compound	system	functional	remark	result
gaseous PhOMe	name: anisole	binary-encounter-Bethe (BEB) theory on G0W0 levels//ωB97X-D3(BJ)	not checked against measurements	total electron-impact ionization cross section at 10 eV 0.400 Å²; total electron-impact ionization cross section at 12 eV 1.12 Å²; total electron-impact ionization cross section at 15 eV 2.91 Å²; total electron-impact ionization cross section at 20 eV 6.70 Å²; total electron-impact ionization cross section at 30 eV 12.6 Å²; total electron-impact ionization cross section at 50 eV 17.5 Å²
MoCl$_{5}$ on a GaN(0001) slab with OH on three out of four top Ga atoms and H$_{2}$O on the others	coverage 0.95 per nm², reacted: split into MoOCl4 (with O from the surface, unbound) and Cl (on Ga), 1 Mo-Cl bond opened	RPBE-D3//r2SCAN+rVV10	not checked against measurements; the slab has an unscreened polarization field; the surface is metastable, as it has a lower form; other products may be lower	reactive chemisorption energy, gas-phase reference (negative = exothermic) -2.14 eV